Task: estimate the r²SCAN+rVV10 result for Bi4TeS5 (Pmn21).
Answer: ΔEf -0.4 eV per atom

Task: estimate the r²SCAN result for monoclinic Cu₅Si₃ (P2₁/m).
Answer: ΔEf 0.0 eV per atom

Task: estimate the r²SCAN result for the cubic Mn₂CoAl(3 3 1) surface (F-43m).
Answer: specific surface energy 2.4 J m⁻²

Q: What does r²SCAN+rVV10 give for rhombohedral BiCu₂InTe₄ (R-3m)?
A: The ΔEf is -0.1 eV per atom.

Q: What does r²SCAN give for monoclinic Mn₃FeGe₃ (P2)?
A: The total magnetic moment per atom is 1.7 μB/atom.

Q: What does r²SCAN give for the (102) surface of MgPdW2O8 (P42/mmc)?
A: The E_vac − E_VBM is 6.6 eV.

Q: What does r²SCAN give for orthorhombic SrMg₂Pt (Cmcm)?
A: The volume per atom is 25 Å³ per atom.

Task: estimate the r²SCAN+rVV10 result for trigonal B₂PS (P-3m1).
Answer: calculated electronic band gap 0.0 eV